Computed values

SnGe12Si3 (Pm), P_{Ge} defect (site 9 of 12), 1 of 24 replaced; r2SCAN meta-GGA; a-axis lattice constant: 6.983 Å; cell parameter along the b axis: 4.022 Å; cell length c: 13.27 Å; average nearest-neighbor distance at the 4-coordinate dopant site: 2.411 Å; volume change per atom: 0.004 %
Hf2Se3 (R-3), neutral V_{Hf} defect (site 1 of 3), Se-rich environment, 30 atoms per supercell; r2SCAN meta-GGA; energy of formation: -3.29 eV
PtBa3As4 (C2/m), Co_{Pt} defect, 1 of 5 replaced; r²SCAN+rVV10 (remark: doubtful: the moment doesn't fit the electron count, so bands are partly filled on this k-mesh); net μ_spin per cell: 2.667 Bohr magnetons; largest local magnetic moment (spin contribution): 1.774 Bohr magnetons
MnV2Ti (Immm), neutral vanadium-on-manganese antisite defect, 36 atoms/cell; r²SCAN+rVV10; DOS near E_F (about ±0.4 eV): 1.020 states/eV per atom